First-principles data

rutile SnO2 [No. 136], nitrogen–nitrogen complex (N_O–N_O), charge 0, spin 1, about C2h symmetry, nucleus: Sn with 6 O at 2.06 to 2.07 Å, 3.79 Å from the atom with the most spin, mean of 4 alike by PBEsol on HSE06 geometries (remark: the isotropic part lacks core polarization) => a_iso(¹¹⁹Sn) 9.04 MHz, anisotropic part (A∥ − a)/2 of the ¹¹⁹Sn hyperfine interaction -0.58 MHz